Simulation summary

Formula & System & Theory & Remark & log10 uptake-rate ratio, Mo(110) over SiO$_2$, at 150 °C (lower bound) & log10 uptake-rate ratio, Mo(110) over SiO$_2$, at 250 °C (lower bound) & log10 uptake-rate ratio, Mo(110) over SiO$_2$, at 350 °C (lower bound) & Upper limit of log10 of the uptake rate on Mo(110) over that on SiO$_2$ at 150 °C & Upper limit of log10 of the uptake rate on Mo(110) over that on SiO$_2$ at 250 °C & Upper limit of log10 of the uptake rate on Mo(110) over that on SiO$_2$ at 350 °C \\
\hline
clean Mo(110) compared with amorphous SiO$_2$ with an OH density of 4.1 nm⁻² & initial uptake of bis(ethylbenzene)molybdenum after the inhibitor butanal (100 Pa; a layer with a one-molecule gap in each cell wherever it stays), precursor pressure at the surface 10 Pa & transition-state theory on rev-vdW-DF2//r2SCAN+rVV10 (no better than guessing on published processes) & this method missed its lab check on sticking probabilities; first steps on ideal surfaces, not a film's selectivity; one patch of a glass that a learned potential made; the limits are for a further step that takes 1 s or no time; the slab has a lower form; this approach missed its lab check on selectivity; uptake on Mo(110) may be too high; uptake on SiO2 is rough & -14.0 & -11.4 & -9.6 & -11.6 & -6.8 & -3.5 \\